orthorhombic Pr3In2Sn3(112) surface in Cmcm
functional: r²SCAN
work function: 4.01 eV

trigonal Rb3LaSb2O6 in P-3m1
functional: r²SCAN+rVV10
lattice thermal conductivity in its best direction at 300 K by the Boltzmann equation in r2SCAN: 1.95 W/(m K)

NaInSi2O6 clinopyroxene
functional: r²SCAN
largest acousto-optic figure of merit for longitudinal sound: 0.40 10⁻¹⁵ s³/kg
largest Brillouin figure n⁷p²/ρv: 25.9 10⁻⁹ m² s/kg
change of the mean refractive index with pressure: 0.99 10⁻³ per GPa
largest stress-optic coefficient: 4.73 per TPa

orthorhombic SrMgSi(102) surface in Pnma
functional: r²SCAN
surface energy: 0.83 J/m2

CaSnI4 in P2/m
functional: HSE06
volume: 46.0 Å³/atom

monoclinic YTa3O9 in P21/m
functional: HSE06
calculated band gap: 4.93 eV

triclinic ordered Hf0.25Zr0.75O2(111) surface in P1
functional: r²SCAN
surface energy: 1.37 J/m2

monoclinic CaCu2V2O8 in P21/c
functional: r²SCAN+U
volume: 13.0 Å³/atom

orthorhombic LuZr2N3 in Immm
functional: Ziman's formula (on r²SCAN's electron-phonon coupling, with PBEsol's spin-orbit correction)
rise of the phonon-limited resistivity with temperature at 300 K in r2SCAN, with any correction for spin-orbit coupling: 0.441 % per K

Na2GeO3 in Cmc21
functional: HSE06
energy of formation: -1.83 eV/atom

monoclinic Ca2CoTaO6 in P21/m, temperature: 300
functional: r²SCAN
lattice thermal conductivity along c at 300 K by the Boltzmann equation in r2SCAN: 6.70 W/(m K)

hexagonal CaIn2 in P63/mmc
functional: r²SCAN
volume: 27.0 Å³/atom

La2FeCrO6 in P21/c
functional: r²SCAN+U
volume: 12.0 Å³/atom

sphalerite zinc(II) selenide
functional: r²SCAN
lattice thermal conductivity along a at 300 K by the Boltzmann equation in r2SCAN: 19.69 W/(m K)
lattice thermal conductivity along b at 300 K by the Boltzmann equation in r2SCAN: 19.69 W/(m K)
lattice thermal conductivity along c at 300 K by the Boltzmann equation in r2SCAN: 19.69 W/(m K)
free path beyond which half of the heat is carried at 300 K by the Boltzmann equation in r2SCAN: 115.8 nm
mean lattice thermal conductivity with one isotope of each element at 300 K by the Boltzmann equation in r2SCAN: 20.91 W/(m K)
share of the heat-carrying phonons' scattering that is by four-phonon collisions at 300 K by the Boltzmann equation in r2SCAN: 16.0 %
observed: thermal conductivity 0.19 W/(cm K) (300 K, lattice part), thermal conductivity 18 W/(m K) (polycrystal, CVD)

V4AlC3 MAX phase(10-11) surface in P63/mmc
functional: r²SCAN
surface energy: 2.39 J/m2

hexagonal Ho10Tl3Bi3 in P-62m
functional: r²SCAN+rVV10
remark: 4f moments left out; the magnetic order is undecided
net moment: 0.06 μB/atom